First-principles data

According to GGA-PBEsol, Sr₂PdGa₃ (P-6m2) has a magnetic moment of 0.0 μB per atom. According to HSE06+D3, HgCl (R3m) has a magnetic moment of 0.0 μB per atom. According to r²SCAN, Ir₅Zn₂B₂As (P4/mbm) has a magnetic moment of 0.0 μB per atom. At the r²SCAN level, SnWO₄ (Pc) shows a magnetic moment of 0.0 μB per atom. At the r²SCAN level, K₂SnAs₂S₆ (P-3) shows a magnetic moment of 0.0 μB per atom. At the r²SCAN level, Zr4CN3 (R-3m) shows a magnetic moment of 0.0 μB per atom. According to r2SCAN+rVV10, K3WO3F3 (R3) has a magnetic moment of 0.0 μB per atom. According to r²SCAN, BeSc₂S₄ (P-3m1) has a magnetic moment of 0.0 μB per atom. According to r²SCAN, Ti₄CO₂N (R-3m) has a magnetic moment of 0.0 μB per atom. At the r²SCAN level, Ca2SbO3(OH)3 (P63cm) shows a magnetic moment of 0.0 μB per atom. According to r2SCAN+rVV10, Cs3CdBr5 (I4/mcm) has a magnetic moment of 0.0 μB per atom. According to BEEF-vdW, β-Sc(IO3)3 (P63) has a magnetic moment of 0.0 μB per atom. According to r²SCAN, RbCN (Pmmn) has a magnetic moment of 0.0 μB per atom. At the r²SCAN level, ErNb4C5 (P63/mmc) (remark: 4f moments left out) shows a magnetic moment of 0.0 μB per atom. According to r2SCAN+rVV10, In₅Sb (C2/m) has a magnetic moment of 0.0 μB per atom. According to r²SCAN, Ca₃SbH(BH₄)₂ (P2₁) has a magnetic moment of 0.0 μB per atom. At the r²SCAN level, Rb₂CaTiO₄ (I-4) shows a magnetic moment of 0.0 μB per atom. At the r²SCAN level, K₃Ba₂Bi₂H (I-4m2) shows a magnetic moment of 0.0 μB per atom. At the GGA-PBEsol level, Nd₂Ti₃O₉ (C2/m) (remark: 4f moments left out) shows a magnetic moment of 0.0 μB per atom. According to r²SCAN, NaCaIBr2 (Cmcm) has a magnetic moment of 0.0 μB per atom. At the r²SCAN level, CaYPS (P4/mmm) shows a magnetic moment of 0.0 μB per atom. According to r2SCAN+rVV10, ZrSiTe (P4/nmm) has a magnetic moment of 0.0 μB per atom. At the r²SCAN level, LiCaBr3 (Imm2) shows a magnetic moment of 0.0 μB per atom. At the r²SCAN level, MoCuBeB₂ (I-4m2) shows a magnetic moment of 0.0 μB per atom. According to HSE06+D3, Te2Se (R3m) has a magnetic moment of 0.0 μB per atom. According to r2SCAN+rVV10, La₂GeI₂ (R-3m) has a magnetic moment of 0.0 μB per atom. At the r²SCAN level, LiSnSb (R3m) shows a magnetic moment of 0.0 μB per atom. According to r2SCAN+rVV10, ZrSBr (Pmmn) has a magnetic moment of 0.0 μB per atom. According to r²SCAN, LiV₃Os₄ (Im-3m) has a magnetic moment of 0.0 μB per atom. At the r2SCAN+rVV10 level, CsAgBr2 (Cmcm) shows a magnetic moment of 0.0 μB per atom. At the r2SCAN+rVV10 level, SiCl₂ (P2₁/m) shows a magnetic moment of 0.0 μB per atom. According to r2SCAN+rVV10, Li₄Ca₃Si₄ (Immm) has a magnetic moment of 0.0 μB per atom.